Relaxed structures from a DFT study of C on Si's site near the interface of SiO2 on the polar faces of 4H-SiC (model 3)

They can include metastable forms and reference structures, such as a clean host or a free molecule. Learned potentials proposed many of the starting structures, and made any amorphous part.

A periodic cell (C92H8O62Si118, charge -2), relaxed in r2SCAN:
280
Lattice="11.0972 0 0 -0.4268 11.089 0 -0.2774 0.1456 26.3739" pbc="T T T"
C 4.152 4.508 0.54
C 3.263 7.478 0.562
C 0.028 0.054 0.739
C 8.026 0.797 0.675
C 5.013 1.541 0.672
C 1.952 2.176 0.668
C 10.144 3.023 0.699
C 7.14 3.772 0.667
C 1.123 5.251 0.65
C 5.497 9.647 0.675
C 9.288 5.975 0.789
C 6.306 6.716 0.755
C 0.323 8.181 0.788
C 8.502 8.99 0.822
C 2.406 10.403 0.837
Si 3.668 2.8 1.207
Si 2.839 5.667 1.234
Si 9.78 1.29 1.267
Si 6.711 2.038 1.303
Si 0.789 3.525 1.292
Si 8.868 4.239 1.314
Si 5.843 4.984 1.292
Si 8.021 7.207 1.344
Si 4.987 7.933 1.294
Si 4.174 10.908 1.273
Si -0.106 6.457 1.352
Si 2.029 8.643 1.368
Si 10.226 9.453 1.407
Si 7.163 10.192 1.37
Si 1.626 0.562 1.598
C 2.451 3.993 2.974
C 3.604 2.879 3.101
C 2.839 5.551 3.123
C 9.75 1.31 3.193
C 6.689 2.042 3.192
C 0.912 3.548 3.165
C 8.893 4.232 3.209
C 5.861 4.979 3.185
C -0.093 6.453 3.24
C 8.014 7.216 3.227
C 4.973 7.917 3.19
C 7.155 10.17 3.24
C 4.146 10.925 3.19
C 2.043 8.62 3.254
C 10.175 9.427 3.28
C 1.615 0.545 3.392
Si 6.28 0.316 3.837
Si 8.431 2.522 3.824
Si 5.352 3.278 3.814
Si 7.586 5.464 3.829
Si 4.522 6.149 3.82
Si 6.704 8.421 3.839
Si 3.727 9.175 3.847
Si 3.316 1.138 3.876
Si 0.373 1.86 3.893
Si 10.652 4.713 3.851
Si 1.633 6.854 3.862
Si 9.732 7.688 3.872
Si 0.777 9.877 3.931
Si 8.888 10.672 3.863
C 6.295 0.299 5.737
C 8.432 2.513 5.731
C 5.431 3.26 5.725
C 7.578 5.472 5.731
C 4.577 6.207 5.728
C 6.715 8.426 5.738
C 3.323 1.057 5.773
C 0.327 1.796 5.784
C 10.581 4.736 5.757
C 1.614 6.939 5.765
C 9.72 7.693 5.768
C 3.737 9.176 5.751
C 0.764 9.901 5.811
C 8.868 10.652 5.76
C 2.458 3.998 5.897
Si 6.711 2.033 6.338
Si 8.875 4.244 6.344
Si 5.854 4.98 6.339
Si 1.613 0.564 6.392
Si 9.723 1.295 6.368
Si 3.7 2.812 6.37
Si 0.808 3.528 6.387
Si 2.872 5.665 6.373
Si -0.087 6.454 6.379
Si 8.006 7.197 6.356
Si 5.002 7.923 6.356
Si 2.04 8.656 6.394
Si 10.146 9.416 6.397
Si 7.151 10.152 6.355
Si 4.159 10.905 6.369
C 6.721 2.017 8.236
C 8.869 4.246 8.242
C 5.861 4.985 8.242
C 1.605 0.555 8.303
C 9.715 1.281 8.26
C 3.749 2.756 8.286
C 0.74 3.507 8.312
C 2.887 5.744 8.301
C -0.09 6.473 8.286
C 8.012 7.201 8.252
C 5.008 7.933 8.261
C 2.036 8.676 8.3
C 10.145 9.42 8.301
C 7.156 10.14 8.256
C 4.163 10.891 8.267
Si 7.153 3.753 8.831
Si 10.991 0.061 8.922
Si 8.008 0.783 8.854
Si 5.005 1.534 8.879
Si 2.042 2.289 8.917
Si 10.145 3.003 8.883
Si 4.144 4.486 8.886
Si 1.185 5.233 8.913
Si 9.3 5.976 8.875
Si 6.303 6.71 8.862
Si 3.305 7.439 8.927
Si 0.331 8.193 8.937
Si 8.442 8.915 8.909
Si 5.442 9.656 8.875
Si 2.457 10.403 8.909
C 8.002 0.768 10.739
C 7.158 3.754 10.708
C 10.982 0.065 10.848
C 4.999 1.528 10.775
C 2.043 2.287 10.843
C 10.138 2.99 10.774
C 4.145 4.49 10.797
C 1.173 5.243 10.829
C 9.315 5.982 10.773
C 6.315 6.715 10.753
C 8.454 8.905 10.837
C 5.443 9.649 10.774
C 2.455 10.407 10.819
C 3.299 7.441 10.851
C 0.336 8.211 10.872
Si 6.722 2.02 11.288
Si 8.875 4.245 11.316
Si 5.872 4.985 11.31
Si 1.606 0.56 11.44
Si 9.664 1.292 11.428
Si 0.736 3.515 11.414
Si 8.021 7.159 11.433
Si 5.023 7.922 11.394
Si 7.153 10.139 11.385
Si 4.172 10.889 11.394
Si 3.76 2.778 11.466
Si 2.87 5.704 11.474
Si -0.088 6.479 11.463
Si 2.049 8.7 11.495
Si 10.148 9.438 11.511
C 6.719 2.002 13.106
C 8.905 4.261 13.146
C 5.858 4.992 13.134
C 1.606 0.59 13.334
C 0.709 3.521 13.307
C 5.03 7.888 13.277
C 7.14 10.115 13.271
C 4.191 10.885 13.288
C 9.613 1.302 13.365
C -0.064 6.492 13.394
C 8.027 7.116 13.373
C 2.079 8.726 13.444
C 3.793 2.785 13.463
C 2.865 5.681 13.452
C 10.154 9.464 13.488
Si 6.324 0.338 13.778
Si 0.24 1.797 13.848
Si 6.741 8.358 13.85
Si 3.361 1.028 13.922
Si 8.286 2.659 13.869
Si 5.647 3.305 13.898
Si 10.515 4.764 13.89
Si 7.536 5.272 13.89
Si 4.633 6.145 13.866
Si 2.389 3.919 14.049
Si 1.649 6.998 14.041
Si 9.715 7.688 14.022
Si 3.854 9.165 13.971
Si 8.779 10.664 14.003
Si 0.805 9.996 14.074
C 7.164 3.734 15.123
O 6.443 0.555 15.402
O 0.094 1.861 15.467
O 10.222 4.833 15.531
O 4.856 5.955 15.485
H 9.7 7.655 15.507
O 6.707 8.263 15.482
O 3.422 0.85 15.551
O 4.222 9.145 15.613
O 8.459 10.678 15.646
O 2.05 3.64 15.695
O 1.765 7.19 15.689
O 1.01 10.244 15.729
H 7.17 3.727 16.208
Si 1.014 2.645 16.529
Si 5.549 8.751 16.502
Si 7.11 11.104 16.459
Si 2.399 0.169 16.597
Si 10.52 4.879 17.112
Si 4.719 6.054 17.078
Si 1.869 6.749 17.238
O 6.299 9.955 17.295
O 1.705 1.444 17.353
O 7.917 1.199 17.476
O -0.002 3.42 17.527
O 0.604 5.855 17.534
O 3.187 5.872 17.508
O 5.217 7.539 17.523
O 5.527 4.866 17.797
O 2.736 10.529 17.809
O 9.327 5.495 18.028
O 1.834 7.854 18.42
Si 7.618 1.669 18.97
O 7.061 3.186 19.012
Si 5.742 4.103 19.202
O 10.515 7.649 19.427
Si 2.601 10.525 19.421
Si 9.64 6.263 19.452
O 4.49 3.161 19.609
O 6.536 0.69 19.695
Si 0.92 8.218 19.721
O 9.009 1.607 19.795
O 1.172 9.831 19.832
O 3.856 9.613 19.91
O 8.19 6.666 20.023
O 3.082 0.934 20.053
O 5.985 5.218 20.343
O 10.444 5.162 20.345
O 5.904 7.871 20.523
Si 3.857 2.182 20.75
Si 6.785 6.545 20.807
Si 4.793 8.933 21.044
O 1.364 7.627 21.168
Si 6.286 0.609 21.31
Si 9.064 1.693 21.407
O 5.028 1.549 21.674
O 2.919 3.061 21.712
O 5.593 10.165 21.749
O 9.433 3.194 21.833
Si 10.377 4.5 21.823
O 10.122 0.647 22.015
O 7.604 1.257 21.984
O 3.82 8.128 22.032
O 2.795 5.705 22.065
Si 2.473 7.279 22.306
O 0.712 4.143 22.446
O 7.116 6.359 22.379
Si 2.318 4.258 22.618
O 9.666 5.598 22.745
O 8.695 9.633 23.246
Si 8.278 5.987 23.439
Si 9.481 11.039 23.46
O 2.006 7.614 23.845
O -0.149 10.954 24.114
O 2.764 4.18 24.175
O 8.658 7.28 24.302
Si 8.032 8.737 24.429
O 9.017 0.841 24.455
O 5.341 4.211 24.544
O 7.85 4.859 24.476
O 6.429 8.603 24.516
O 7.11 2.417 24.655
O 4.07 6.435 24.699
O 3.953 9.129 24.66
O 5.974 11.088 24.654
Si 3.963 4.852 25.083
Si 3.161 7.75 25.056
Si 7.584 0.993 25.207
Si 6.782 3.88 25.195
Si 5.373 9.674 25.203
Si 0.809 0.358 25.559
O 1.344 1.928 25.627
O 8.522 9.441 25.785
O 1.733 10.517 25.781
H 4.754 1.655 25.947
H 0.752 5.436 25.932
H 9.876 3.183 25.973
H 6.048 6.861 26.034
H 9.05 6.131 26.076
H 0.046 8.338 26.064

A periodic cell (C92H8O62Si118, charge -1, net moment 1 μB), relaxed in r2SCAN:
280
Lattice="11.0972 0 0 -0.4268 11.089 0 -0.2774 0.1456 26.3739" pbc="T T T"
C 4.134 4.502 0.554
C 3.268 7.484 0.568
C 0.032 0.054 0.735
C 8.028 0.795 0.671
C 5.024 1.532 0.679
C 1.956 2.18 0.691
C 10.133 3.017 0.706
C 7.14 3.771 0.665
C 1.143 5.232 0.677
C 6.308 6.714 0.748
C 5.5 9.647 0.674
C 9.294 5.972 0.782
C 0.327 8.177 0.78
C 8.504 8.988 0.814
C 2.409 10.405 0.832
Si 3.698 2.769 1.19
Si 2.856 5.717 1.221
Si 9.775 1.276 1.268
Si 6.725 2.037 1.303
Si 0.748 3.508 1.285
Si 8.86 4.244 1.314
Si 5.848 4.985 1.29
Si 8.025 7.207 1.337
Si 5 7.937 1.294
Si 4.178 10.896 1.275
Si -0.104 6.456 1.351
Si 2.026 8.649 1.368
Si 10.226 9.449 1.4
Si 7.167 10.189 1.368
Si 1.624 0.552 1.6
C 3.58 2.901 3.11
C 2.837 5.533 3.135
C 9.751 1.311 3.191
C 6.689 2.042 3.19
C 0.943 3.555 3.175
C 8.897 4.232 3.205
C 5.868 4.982 3.179
C -0.095 6.457 3.235
C 8.015 7.217 3.221
C 4.974 7.919 3.188
C 7.157 10.171 3.236
C 4.146 10.927 3.189
C 2.458 4.001 3.297
C 2.045 8.619 3.25
C 10.175 9.427 3.274
C 1.613 0.535 3.391
Si 6.284 0.314 3.84
Si 8.432 2.522 3.828
Si 5.366 3.287 3.814
Si 7.592 5.469 3.83
Si 4.539 6.154 3.824
Si 6.708 8.422 3.841
Si 3.308 1.123 3.879
Si 0.373 1.843 3.897
Si 10.646 4.725 3.853
Si 1.623 6.863 3.866
Si 9.729 7.692 3.872
Si 3.728 9.176 3.852
Si 0.773 9.87 3.936
Si 8.889 10.669 3.865
C 6.296 0.298 5.734
C 8.432 2.513 5.728
C 5.428 3.259 5.715
C 10.583 4.734 5.749
C 7.578 5.472 5.727
C 4.576 6.208 5.723
C 6.716 8.426 5.735
C 3.737 9.176 5.748
C 3.324 1.058 5.767
C 0.327 1.797 5.779
C 1.615 6.939 5.76
C 9.721 7.692 5.764
C 0.763 9.9 5.81
C 8.87 10.651 5.757
C 2.458 3.998 5.873
Si 6.712 2.031 6.34
Si 8.874 4.243 6.346
Si 5.856 4.981 6.34
Si 1.612 0.562 6.395
Si 9.721 1.294 6.371
Si 3.704 2.807 6.373
Si 0.802 3.526 6.392
Si 2.874 5.672 6.378
Si -0.088 6.455 6.381
Si 8.007 7.197 6.359
Si 5.004 7.926 6.359
Si 2.041 8.658 6.399
Si 10.145 9.415 6.402
Si 7.153 10.151 6.359
Si 4.162 10.904 6.372
C 6.72 2.018 8.23
C 8.87 4.246 8.237
C 5.861 4.984 8.235
C 8.012 7.201 8.248
C 1.605 0.555 8.297
C 9.716 1.281 8.255
C 3.746 2.759 8.278
C 0.744 3.508 8.303
C 2.886 5.74 8.293
C -0.09 6.473 8.28
C 5.008 7.933 8.257
C 2.036 8.675 8.297
C 10.145 9.419 8.299
C 7.156 10.14 8.252
C 4.162 10.891 8.262
Si 7.154 3.753 8.831
Si 10.99 0.06 8.924
Si 8.008 0.783 8.855
Si 5.004 1.535 8.878
Si 2.042 2.288 8.92
Si 10.145 3.003 8.883
Si 4.146 4.487 8.889
Si 1.185 5.234 8.915
Si 9.3 5.976 8.876
Si 6.304 6.71 8.863
Si 3.306 7.439 8.928
Si 0.331 8.193 8.939
Si 8.442 8.915 8.912
Si 5.442 9.656 8.876
Si 2.457 10.403 8.911
C 8.002 0.769 10.735
C 7.158 3.754 10.702
C 6.315 6.715 10.749
C 10.982 0.065 10.843
C 4.998 1.529 10.769
C 2.043 2.287 10.838
C 10.139 2.99 10.768
C 4.145 4.49 10.792
C 1.173 5.242 10.824
C 9.315 5.982 10.769
C 3.299 7.44 10.845
C 8.453 8.905 10.834
C 5.442 9.649 10.77
C 2.454 10.407 10.815
C 0.335 8.21 10.868
Si 6.722 2.02 11.287
Si 8.876 4.246 11.315
Si 5.872 4.985 11.31
Si 1.605 0.56 11.441
Si 9.664 1.292 11.428
Si 0.736 3.515 11.415
Si 8.021 7.159 11.434
Si 5.022 7.921 11.394
Si 7.153 10.138 11.385
Si 4.171 10.89 11.394
Si 3.76 2.778 11.468
Si 2.87 5.704 11.476
Si -0.088 6.479 11.464
Si 2.049 8.7 11.495
Si 10.148 9.438 11.512
C 6.718 2.002 13.102
C 8.904 4.261 13.142
C 5.857 4.992 13.131
C 1.605 0.591 13.33
C 0.708 3.521 13.303
C 5.029 7.887 13.273
C 7.139 10.115 13.267
C 4.19 10.885 13.283
C 9.612 1.302 13.36
C 2.865 5.681 13.447
C -0.064 6.492 13.391
C 8.027 7.116 13.369
C 2.079 8.726 13.439
C 3.792 2.785 13.459
C 10.153 9.464 13.484
Si 6.323 0.338 13.776
Si 0.239 1.798 13.847
Si 6.74 8.358 13.849
Si 3.36 1.028 13.921
Si 8.284 2.659 13.867
Si 5.647 3.305 13.896
Si 10.514 4.764 13.89
Si 7.536 5.272 13.889
Si 4.633 6.145 13.866
Si 2.388 3.919 14.049
Si 1.649 6.999 14.04
Si 9.714 7.688 14.02
Si 3.853 9.165 13.97
Si 8.778 10.665 14.002
Si 0.804 9.996 14.073
C 7.164 3.734 15.119
O 6.443 0.556 15.397
O 3.422 0.85 15.548
O 0.092 1.863 15.464
O 10.218 4.833 15.527
O 4.855 5.953 15.483
H 9.699 7.656 15.505
O 6.705 8.262 15.479
O 4.221 9.146 15.608
O 8.457 10.679 15.642
O 2.048 3.64 15.69
O 1.766 7.192 15.684
O 1.01 10.245 15.725
H 7.17 3.727 16.204
Si 1.013 2.646 16.529
Si 5.547 8.752 16.5
Si 7.109 11.104 16.457
Si 2.398 0.169 16.597
Si 10.516 4.88 17.11
Si 4.714 6.053 17.077
Si 1.866 6.75 17.235
O 1.705 1.445 17.35
O 6.297 9.956 17.292
O 7.915 1.202 17.471
O -0.002 3.423 17.524
O 0.597 5.861 17.526
O 3.183 5.871 17.503
O 5.212 7.539 17.52
O 5.523 4.868 17.798
O 2.733 10.529 17.809
O 9.322 5.494 18.026
O 1.832 7.854 18.418
Si 7.614 1.67 18.964
O 7.055 3.185 19.012
Si 5.737 4.103 19.201
Si 9.634 6.266 19.446
O 10.511 7.649 19.426
Si 2.595 10.526 19.421
O 4.483 3.164 19.611
O 6.538 0.687 19.692
Si 0.915 8.22 19.716
O 9.007 1.611 19.79
O 1.168 9.831 19.834
O 3.85 9.613 19.913
O 8.186 6.667 20.023
O 3.079 0.933 20.057
O 5.982 5.216 20.346
O 10.437 5.165 20.345
O 5.896 7.87 20.522
Si 3.857 2.18 20.749
Si 6.78 6.546 20.8
Si 4.789 8.935 21.043
O 1.361 7.625 21.166
Si 6.286 0.607 21.306
Si 9.06 1.696 21.399
O 5.031 1.55 21.673
O 2.923 3.057 21.723
O 9.425 3.195 21.837
Si 10.371 4.5 21.818
O 5.59 10.164 21.753
O 10.126 0.656 22.009
O 7.607 1.248 21.986
O 3.818 8.131 22.041
O 2.799 5.704 22.073
Si 2.472 7.279 22.296
O 0.707 4.143 22.443
O 7.112 6.367 22.378
Si 2.311 4.256 22.611
O 9.665 5.592 22.754
O 8.708 9.637 23.246
Si 8.275 5.992 23.431
Si 9.488 11.047 23.448
O 2.009 7.606 23.847
O -0.141 10.976 24.109
O 2.745 4.183 24.18
O 8.66 7.28 24.305
Si 8.04 8.74 24.421
O 9.025 0.839 24.459
O 7.834 4.875 24.48
O 6.435 8.608 24.517
O 5.325 4.189 24.565
O 7.12 2.421 24.658
O 4.076 6.427 24.718
O 3.953 9.127 24.671
O 5.968 11.095 24.659
Si 3.163 7.745 25.044
Si 3.947 4.843 25.079
Si 7.59 0.992 25.197
Si 6.78 3.882 25.189
Si 5.378 9.675 25.196
Si 0.813 0.371 25.553
O 1.351 1.945 25.648
O 8.526 9.443 25.782
O 1.738 10.529 25.779
H 4.756 1.656 25.953
H 9.882 3.184 25.98
H 0.79 5.398 25.954
H 6.05 6.862 26.027
H 9.051 6.13 26.068
H 0.05 8.337 26.056

A periodic cell (C92H8O62Si118, charge -1, net moment 1 μB), relaxed in r2SCAN:
280
Lattice="11.0972 0 0 -0.4268 11.089 0 -0.2774 0.1456 26.3739" pbc="T T T"
C 4.119 4.532 0.62
C 3.277 7.534 0.551
C 8.029 0.831 0.682
C 7.148 3.795 0.689
C 5.506 9.688 0.668
C 0.035 0.079 0.756
C 4.999 1.588 0.773
C 1.958 2.211 0.787
C 10.178 3.047 0.807
C 1.173 5.241 0.766
C 9.305 5.99 0.793
C 6.312 6.737 0.756
C 0.335 8.195 0.793
C 8.51 9.011 0.823
C 2.413 10.443 0.843
Si 9.779 1.294 1.296
Si 6.724 2.068 1.332
Si 3.67 2.825 1.324
Si 8.871 4.267 1.342
Si 5.846 5.008 1.314
Si 2.876 5.794 1.307
Si 8.031 7.224 1.341
Si 5.007 7.975 1.294
Si 4.18 10.923 1.296
Si 0.79 3.538 1.435
Si -0.091 6.47 1.372
Si 2.036 8.684 1.37
Si 10.232 9.465 1.41
Si 7.173 10.217 1.368
Si 1.623 0.564 1.637
C 2.931 5.891 3.113
C 9.721 1.292 3.215
C 6.686 2.057 3.218
C 8.9 4.244 3.233
C 5.864 4.998 3.196
C 8.022 7.227 3.227
C 5.038 7.985 3.19
C 7.168 10.191 3.24
C 4.161 10.911 3.206
C 3.548 2.835 3.293
C -0.082 6.469 3.251
C 2.03 8.707 3.257
C 10.17 9.432 3.286
C 1.594 0.536 3.422
C 0.922 3.485 3.352
Si 6.289 0.317 3.848
Si 8.427 2.526 3.843
Si 5.361 3.301 3.841
Si 7.588 5.481 3.834
Si 4.557 6.241 3.786
Si 1.655 6.943 3.824
Si 6.729 8.452 3.837
Si 3.741 9.179 3.847
Si 3.312 1.05 3.906
Si 0.318 1.788 3.93
Si 10.647 4.739 3.881
Si 9.736 7.694 3.872
Si 0.763 9.887 3.941
Si 8.878 10.662 3.873
C 2.345 3.564 4.017
C 2.433 3.884 5.562
C 6.295 0.289 5.745
C 8.431 2.507 5.743
C 5.43 3.252 5.734
C 7.578 5.469 5.734
C 4.589 6.206 5.7
C 1.61 6.939 5.735
C 6.72 8.421 5.738
C 3.322 1.007 5.786
C 0.302 1.753 5.804
C 10.578 4.73 5.769
C 9.719 7.685 5.768
C 3.739 9.159 5.751
C 0.755 9.883 5.82
C 8.86 10.635 5.768
Si 6.715 2.019 6.346
Si 3.725 2.74 6.347
Si 5.857 4.982 6.335
Si 2.876 5.667 6.254
Si 1.603 0.529 6.41
Si 9.7 1.268 6.386
Si 0.754 3.478 6.365
Si 8.865 4.239 6.352
Si -0.086 6.457 6.374
Si 8.006 7.194 6.359
Si 5.008 7.915 6.351
Si 2.04 8.645 6.391
Si 10.14 9.402 6.406
Si 7.149 10.138 6.366
Si 4.168 10.871 6.38
C 6.715 2.007 8.234
C 3.723 2.756 8.239
C 8.869 4.236 8.239
C 5.861 4.974 8.23
C 2.874 5.682 8.204
C 5.007 7.915 8.25
C 1.6 0.533 8.306
C 9.708 1.264 8.266
C 0.763 3.494 8.263
C -0.091 6.462 8.274
C 8.011 7.19 8.25
C 2.033 8.655 8.29
C 10.14 9.405 8.304
C 7.151 10.126 8.26
C 4.16 10.873 8.267
Si 7.151 3.742 8.829
Si 8 0.768 8.862
Si 4.997 1.522 8.861
Si 2.036 2.264 8.911
Si 10.144 2.99 8.867
Si 4.146 4.473 8.862
Si 1.182 5.221 8.888
Si 9.299 5.967 8.873
Si 6.304 6.697 8.86
Si 3.3 7.404 8.884
Si 0.328 8.18 8.937
Si 8.439 8.902 8.916
Si 5.439 9.637 8.879
Si 2.455 10.38 8.912
Si 10.556 11.13 8.93
C 7.996 0.756 10.739
C 7.157 3.742 10.698
C 6.314 6.701 10.744
C 4.988 1.521 10.752
C 2.04 2.273 10.826
C 10.145 2.979 10.752
C 4.141 4.476 10.768
C 1.173 5.227 10.801
C 9.314 5.97 10.765
C 3.294 7.411 10.814
C 8.45 8.892 10.837
C 5.438 9.634 10.77
C 2.451 10.389 10.811
C 10.55 11.139 10.846
C 0.332 8.196 10.864
Si 6.715 2.009 11.281
Si 8.876 4.234 11.307
Si 5.868 4.972 11.3
Si 1.602 0.544 11.437
Si 9.662 1.28 11.424
Si 0.736 3.503 11.405
Si 8.019 7.145 11.432
Si 5.016 7.902 11.381
Si 7.148 10.124 11.387
Si 4.166 10.877 11.386
Si 3.755 2.768 11.457
Si 2.868 5.686 11.461
Si -0.089 6.464 11.455
Si 2.047 8.678 11.481
Si 10.145 9.423 11.514
C 6.71 1.989 13.094
C 8.902 4.245 13.133
C 5.851 4.977 13.121
C 1.603 0.579 13.325
C 0.705 3.51 13.292
C 5.022 7.872 13.262
C 7.135 10.101 13.267
C 4.186 10.875 13.274
C 9.608 1.291 13.355
C 3.788 2.774 13.445
C 2.861 5.667 13.431
C -0.065 6.477 13.382
C 8.023 7.101 13.365
C 2.078 8.711 13.425
C 10.151 9.451 13.485
Si 6.318 0.326 13.773
Si 0.236 1.787 13.842
Si 6.735 8.343 13.843
Si 3.358 1.018 13.913
Si 8.279 2.645 13.86
Si 5.642 3.292 13.888
Si 10.51 4.751 13.886
Si 7.531 5.257 13.88
Si 4.628 6.13 13.858
Si 2.385 3.907 14.037
Si 1.648 6.986 14.03
Si 9.712 7.673 14.017
Si 3.85 9.152 13.959
Si 8.774 10.653 14.001
Si 0.806 9.983 14.068
C 7.158 3.721 15.11
O 6.438 0.548 15.392
O 3.424 0.847 15.54
O 0.089 1.859 15.457
O 10.211 4.82 15.522
O 4.848 5.934 15.474
H 9.7 7.635 15.501
O 6.696 8.245 15.472
O 4.217 9.137 15.597
O 8.451 10.673 15.64
O 2.049 3.631 15.677
O 1.774 7.184 15.671
O 1.023 10.234 15.718
H 7.163 3.716 16.195
Si 1.014 2.64 16.521
Si 5.54 8.739 16.494
Si 7.101 11.097 16.456
Si 2.406 0.163 16.593
Si 10.515 4.876 17.107
Si 4.707 6.037 17.07
Si 1.867 6.749 17.226
O 1.704 1.438 17.339
O 6.291 9.943 17.284
O 7.9 1.194 17.471
O 0.006 3.423 17.519
O 0.59 5.869 17.508
O 3.174 5.856 17.493
O 5.202 7.526 17.509
O 5.514 4.855 17.796
O 2.747 10.538 17.81
O 9.328 5.484 18.034
O 1.841 7.856 18.405
Si 7.603 1.664 18.968
O 7.045 3.179 19.014
Si 5.734 4.106 19.21
Si 9.645 6.271 19.449
O 10.525 7.652 19.415
Si 2.599 10.54 19.424
O 4.477 3.181 19.641
O 6.527 0.684 19.698
Si 0.928 8.224 19.709
O 8.999 1.603 19.786
O 1.171 9.837 19.82
O 3.85 9.626 19.922
O 8.196 6.684 20.013
O 3.076 0.947 20.061
O 5.995 5.232 20.337
O 10.446 5.185 20.364
O 5.909 7.89 20.495
Si 3.851 2.188 20.773
Si 6.789 6.567 20.789
Si 4.797 8.937 21.04
O 1.38 7.634 21.156
Si 6.283 0.607 21.314
Si 9.056 1.705 21.395
O 5.027 1.546 21.685
O 2.92 3.054 21.76
O 9.405 3.211 21.816
Si 10.363 4.506 21.831
O 5.593 10.163 21.761
O 10.135 0.689 22.016
O 7.606 1.25 21.986
O 3.841 8.108 22.028
O 2.783 5.699 22.089
Si 2.481 7.281 22.298
O 7.115 6.403 22.367
O 0.694 4.135 22.46
Si 2.299 4.257 22.644
O 9.648 5.582 22.778
O 8.758 9.674 23.265
Si 8.261 6.023 23.438
Si 9.51 11.097 23.466
O 2.025 7.633 23.841
O -0.116 11.08 24.126
O 2.718 4.198 24.217
O 8.676 7.313 24.294
Si 8.068 8.776 24.428
O 9.029 0.871 24.473
O 7.772 4.943 24.502
O 6.463 8.659 24.519
O 5.285 4.169 24.624
O 3.979 9.145 24.645
O 7.146 2.469 24.664
O 4.067 6.428 24.742
O 5.967 11.144 24.662
Si 3.177 7.772 25.045
Si 3.916 4.85 25.135
Si 7.592 1.034 25.206
Si 6.763 3.911 25.216
Si 5.388 9.714 25.19
Si 0.829 0.438 25.585
O 1.36 2.015 25.735
O 8.553 9.465 25.795
O 1.754 10.595 25.787
H 4.675 1.767 26.047
H 0.83 5.329 26.043
H 6.052 6.871 26.035
H 10.01 3.232 26.086
H 9.062 6.135 26.079
H 0.054 8.348 26.069
